Computed values

| Compound | Method | Remark | Result |
|---|---|---|---|
| gas-phase reaction In(OH)F2 + H2O → In(OH)2F + HF | ωB97M-V//ωB97X-D3(BJ) | - | heat of reaction ΔH at 298 K 22.5 kJ/mol; Gibbs free energy of the products relative to the reactants at 100 °C and 1 bar 27.8 kJ/mol; Gibbs free energy of the products relative to the reactants at 200 °C and 1 bar 29.0 kJ/mol; Gibbs free energy of the products relative to the reactants at 300 °C and 1 bar 30.1 kJ/mol; Gibbs free energy of the products relative to the reactants at 400 °C and 1 bar 31.1 kJ/mol |
| the gas-phase ligand exchange MoH(O)2Br + SiH4 → MoH2(O)2 + SiH3Br | CCSD(T)//ωB97X-D3(BJ) | not checked against measurements | heat of reaction ΔH at 298 K 78.0 kJ/mol |